Computed values

binary-encounter-Bethe (BEB) theory on Hartree-Fock orbitals with an ωB97M-V threshold gives gaseous NbFCl (name: chlorofluoroniobium) (remark: not checked against measurements; Hartree-Fock's electronic state may differ from DFT's) an ionization rate constant Kiz for Maxwellian electrons at Te = 2 eV of 3.4e-16 m³/s, an ionization rate constant Kiz for Maxwellian electrons at Te = 3 eV of 2.3e-15 m³/s, an ionization rate constant Kiz for Maxwellian electrons at Te = 5 eV of 1.3e-14 m³/s and an ionization rate constant Kiz for Maxwellian electrons at Te = 10 eV of 6.3e-14 m³/s.
transition-state theory on optB88-vdW//r2SCAN+rVV10 predicts that RuO4 adsorbed on a full inhibitor layer of pivalic acid (bound by tBuCOOH → C5H9O2* + ½ H2; 3.8 per nm²) on clean Ru(0001) surface (in-plane cell area 1.57 nm², pressure of the gas 10 Pa) (remark: not checked against measurements; its electronic state is in doubt; the inhibitors move aside, over an unknown barrier; with estimated vibrations) has a log10 of the equilibrium fractional coverage by the intact molecule at 250 °C, ignoring reactions of 0.0.
r2SCAN+rVV10 gives platinum cluster (n = 3) on a bare WC(0001) substrate with an tungsten-terminated surface (minimum-energy configuration found, non-reacted with the surface) (remark: this method missed its lab check) an energy released per atom when isolated adatoms aggregate into the cluster (positive if exothermic) of 0.08 eV, an E_(N−1) + E1 − EN (adsorbed clusters and isolated adatom) of 0.21 eV, a formation energy per atom with respect to bulk metal of -0.68 eV and a mean adsorption energy per atom relative to free atoms (positive = exothermic) of 6.79 eV.
r2SCAN+rVV10 gives the reaction RuCp2 → C10H9Ru* + H* (by C-H scission, with the H going to the surface's N; RuCp2 = bis(cyclopentadienyl)ruthenium) at a full inhibitor layer of trimethoxy(propyl)silane (bound by Si(nPr)(OMe)3 → SiC5H13O2* + CH3O*; 1.7 per nm²), less one molecule per cell, on TiN(100) (clean surface) (1.78 nm² periodic slab model) a reacting H-N distance at the transition state of 1.27 Å, a reacting C-H distance at the transition state of 1.51 Å and a reacting C-Ti distance at the transition state of 2.33 Å.
transition-state theory on ωB97M-V//r2SCAN+rVV10 gives the reaction [C5H9O2]* + Hf(NMe2)4 → NMe2* + [C5H9O2]Hf(NMe2)3* (Hf(NMe2)4 = tetrakis(dimethylamido)hafnium) at a full inhibitor layer of pivalic acid (bound by tBuCOOH + OH* → C5H9O2* + H2O; 3.3 per nm²) on a-HfO2 with a surface OH coverage of 6.7 per nm² (in-plane cell area 1.19 nm², pressure of the gas 10 Pa) (remark: not checked against measurements; a chelated product may be lower; a higher saddle may lie on the way; a product has no bond to the surface, and might desorb; an unconfirmed saddle; one patch of a glass that a learned potential made; the product can fall back, so it assumes a further step that takes 1 s; with estimated vibrations) a log10 of the net turnover frequency in s⁻¹ at 150 °C, neglecting competing reactions of -26.0, a log10 of the net turnover frequency in s⁻¹ at 250 °C, neglecting competing reactions of -25.0 and a log10 of the net turnover frequency in s⁻¹ at 350 °C, neglecting competing reactions of -24.3.
ωB97M-V//ωB97X-D3(BJ) gives the gas-phase ion-pair formation e⁻ + Hf(NMe2)3(NEtMe) → Hf(NMe2)3⁺ + NEtMe⁻ + e⁻ (remark: not checked against measurements) a thermochemical threshold at 0 K of 8.84 eV.
r2SCAN with spin–orbit coupling predicts that CdMo6S8 (space group R-3) (r2SCAN structure) has an areal ballistic conductance for transport normal to the (0001) plane of 0.225 ×10¹⁵ S/m², an areal ballistic conductance for transport normal to the (10-10) plane of 0.214 ×10¹⁵ S/m², an areal ballistic conductance for transport normal to the (11-20) plane of 0.212 ×10¹⁵ S/m² and an areal ballistic conductance for transport normal to the (10-11) plane of 0.232 ×10¹⁵ S/m².
ωB97M-V//ωB97X-D3(BJ) gives gaseous WF5(NHMe) (name: pentafluoro(methylamido)tungsten) (remark: the ion is at best metastable) a change in cation energy upon geometry optimization from the neutral structure of -1.09 eV.